antipolar orthorhombic Pbca Hf0.5Zr0.5O2 with a calcium cation fraction of 3.12% and a compensating oxygen-vacancy concentration of 1.56% of O sites, epitaxially strained to the (001) plane of the polar phase at +2% biaxial strain, in its own lowest-energy orientation, single Zr16Hf15CaO63 SQS / DFT-PBEsol (remark: not checked against measurements) / minimum pseudocubic lattice parameter 4.940 angstrom / second-longest pseudocubic lattice parameter 5.140 angstrom / longest pseudocubic lattice parameter 5.350 angstrom
single gas-phase pair of neutral Cd and Hf atoms, pair energy minus the sum of the isolated-atom energies, lowest state found / scalar-relativistic ωB97M-V (remark: not checked against measurements; lacks spin-orbit coupling, which matters here) / E_int at R = 1.8 Å 10.74 eV / E_int at R = 2 Å 5.059 eV / E_int at R = 2.2 Å 2.223 eV / E_int at R = 2.4 Å 0.827 eV / E_int at R = 2.6 Å 0.175 eV / E_int at R = 2.8 Å -0.098 eV
gas-phase dissociative electron attachment e⁻ + B(allyl)Cl2 → BCl2⁻ + allyl / ωB97M-V//ωB97X-D3(BJ) (remark: not checked against measurements) / Eth (thermochemical, 0 K) 2.46 eV
bare (-111) surface of monoclinic ZrO2, surface Zr atom (bonded to 6 O, and to F of the adsorbate; 1.4 Å below the adsorbate-free surface's top heavy atom) beside intact adsorbed hexafluoroacetylacetone (enol), surface concentration Γ = 0.75 nm⁻² / r2SCAN ΔSCF on r2SCAN+rVV10 geometries (remark: its lab check passed, but had no case like this; at best metastable, as a reacted form is lower; less sure for a transition metal in a compound) / Zr 3d5/2 binding energy shift relative to the substrate peak 0.16 eV / initial-state component of the Zr 3d5/2 binding energy shift with respect to the substrate line 0.10 eV / final-state (screening) contribution to the Zr 3d5/2 binding energy shift from the substrate line 0.06 eV
gas-phase dissociative ionization e⁻ + SnCl2(OiPr) → SnCl(OiPr)⁺ + Cl + 2 e⁻ / B2GP-PLYP-D3(BJ)//ωB97X-D3(BJ) (remark: not checked against measurements) / Eth (thermochemical, 0 K) 10.90 eV
Si [Fd-3m], ordered alloy with C on 1 of 8 Si sites, neutral Si7C cell of symmetry P-43m, in tension along [111], other stresses relaxed / DFT-PBEsol / true tensile stress σ at ε = 13.8% 18.8 GPa / true tensile stress σ at ε = 15% 18.8 GPa / true tensile stress σ at ε = 15.6% 18.2 GPa / true tensile stress σ at ε = 16.2% 17.3 GPa / true tensile stress σ at ε = 17.5% 15.4 GPa
alpha-Ga2O3 [R-3c], Ti on Ga's site / DFT-r2SCAN / QTAIM charge of the Ti atom with the defect in the +1 charge state 2.35 e
B2 AlRu, Ga_{Ru} center / DFT-PBEsol (remark: not checked against measurements) / triply degenerate eigenvalue of the elastic dipole tensor (> 0 for dilatation of the crystal) 3.9 eV
gas-phase reaction Nb(NtBu)F3 → Nb(NtBu)F2 + F / a collision-limit estimate on ωB97M-V//PBE0-D3(BJ) (remark: not checked against measurements) / common logarithm of an upper bound on the high-pressure-limit rate constant in s⁻¹ at 200 °C -47.8 / common logarithm of an upper bound on the high-pressure-limit rate constant in s⁻¹ at 300 °C -36.3 / common logarithm of an upper bound on the high-pressure-limit rate constant in s⁻¹ at 400 °C -28.3
heavily tin-doped 3C-SiC (F-43m) with 1.56% carbon-site substitution (7.6×10²⁰ cm⁻³), neutral dopants in a periodic supercell, undoped r2SCAN lattice parameters, without SOC / TASK on r2SCAN geometries (remark: not checked against measurements) / change in energy on doping of the lowest level arising from the conduction band edge splitting -0.201 eV / unfolded spectral weight of the lowest component of the split conduction band minimum 32 % / dopant-induced shift of the second-lowest CBM sublevel 0.058 eV / spectral weight of the second-lowest level of the split conduction band edge 65 %
bare C54-TiSi2(001), reaction MoO2Cl2 → MoO2Cl* + Cl* at a full inhibitor layer of pyridine (bound by pyridine → C5H4N* + H*; 3.8 per nm²), less one molecule per cell,, 1.57 nm² cell / optB88-vdW//r2SCAN+rVV10 (remark: not checked against measurements; from a constrained structure, not a true saddle; the slab has a lower form) / transition-state energy referenced to the reactants at infinite separation -4.63 eV
amorphous InGaZnO_x (In/Ga/Zn molar ratio 5/1/3), O atom (bonded to 2 In and 1 Zn; 3.30 Å from the defect) at interstitial H (charge +1; as a hydroxyl; nearest metals In at 2.6 Å, Zn at 2.6 Å, In at 2.6 Å, In at 2.6 Å and In at 2.7 Å) / DFT-r2SCAN (remark: not checked against measurements; a learned potential made the glass; without the cell's charged background, about 0.2 eV higher per unit of positive charge; with the core hole its sign may differ) / O 1s XPS binding energy shift (initial-state approximation) referenced to the mean of all O sites in the defect-free film -0.60 eV / initial-state O 1s core-level shift (CLS) from the same atom's binding energy in the pristine structure 0.14 eV
surface reaction MoO2Cl2* + Si* ⟶ MoO2Cl* + SiCl* on the Mo(111) slab / optB88-vdW//rev-vdW-DF2 (remark: this method puts whole depositions too far uphill) / ΔE of reaction with adsorbates at infinite separation 0.62 eV
SiIOH adsorbed on Si-terminated hexagonal MoSi2(10-11) / rev-vdW-DF2 / net adsorbate charge (Bader partitioning of the electron density) -0.50 e / adsorption-induced work function change at a coverage of one adsorbate per 1.07 nm² -0.25 eV / maximum harmonic vibrational wavenumber of the adsorbate 3508 cm^-1
gas-phase ion-pair formation e⁻ + ZnMe → Zn⁺ + CH3⁻ + e⁻ / r2SCAN-D4//ωB97X-D3(BJ) (remark: not checked against measurements) / Eth (thermochemical, 0 K) 10.25 eV
a-Si3N4 surface bearing 4.3 NH2 groups and 4.3 NH groups per nm², reaction N-H* + Ru(dmpd)2 → N-Ru(dmpd)* + Hdmpd (Ru(dmpd)2 = bis(2,4-dimethylpentadienyl)ruthenium) at a full inhibitor layer of acetylacetone (enol) (bound by Hacac + NH2* → C5H7O2* + NH3; 3.4 per nm²), less one molecule per cell,, 1.16 nm² supercell / HSE06-D3(BJ)//r2SCAN+rVV10 (remark: not checked against measurements; its edge-sharing tetrahedra may be unusually reactive; one patch of a glass that a learned potential made; the slab has a lower form) / reaction energy with the products still adsorbed, referenced to the separated reactants 2.23 eV / E(separated products) − E(separated reactants) 1.90 eV